DFT results

crystal, symmetry, system, functional, shortest B-Mo distance [Å], shortest B-P distance [Å], distance of B from the nearest ideal Mo site [Å], length of B's hop [Å]
MoP, "P6̄m2, no. 187", "boron diffusing interstitially, at the highest-energy transition state for diffusion along [001], B coordinated by 3 Mo and 3 P", DFT-r2SCAN, 2.11, 2.15, 1.96, 1.59